We ran r²SCAN on Hf3TaW2N6 (P-6, #174) (remark: doubtful: it includes the strain energy of another functional's geometry) and found that its mixing energy relative to HfWN2 and HfTaN2 in the P3 structure is -17.26 meV atom⁻¹.